DFT results

We ran r2SCAN ΔSCF on r2SCAN+rVV10 geometries on an O atom (in C11H10Co2O5; bonded to C) of the adsorbed product of the step CCTBA → CO* + C11H10Co2O5* (CCTBA dissociates at its Co-C bond) on bare Mo(110) (coverage 0.89 per nm²) (remark: not checked against measurements; the product may have lower forms) and found that its initial-state part of the O 1s shift (relative to O bonded to C in gaseous CCTBA, after adding the adsorbate-free surface's work function) is -0.11 eV.
We ran r2SCAN+rVV10 on rev-vdW-DF2 geometries on an ordered monolayer of the alcohol C10H5F17O (R-OH → RO* + H*, R = 1H,1H,2H,2H-perfluorodecyl, H* on a surface anion) on bare monoclinic ZrO2(001) substrate (remark: this kind of calculation missed its lab check; at one density or more, the reference surface relaxed to a lower form) and found that its packing density with the lowest energy per molecule (out of 1.86, 2.48 and 3.73) is 1.86 molecules/nm².
We ran optB88-vdW on rev-vdW-DF2 geometries on an ordered monolayer of the amine C18H39N (R-NH2 → RNH2*, R = octadecyl) on adsorbate-free Ag(111) surface (molecular coverage 4.63 nm⁻², 1 per periodic cell) (remark: not checked against measurements) and found that its reaction energy per molecule (from the uncoated surface and the gas, negative if favourable) is -2.54 eV.
We ran PW6B95-D3(BJ)//ωB97X-D3(BJ) on the reactant complex of the gas-phase ligand exchange InF3 + GeH4 → InHF2 + GeH3F (singlet) (remark: not checked against measurements) and found that its enthalpy at 298 K relative to the separated reactants is -31.8 kJ/mol.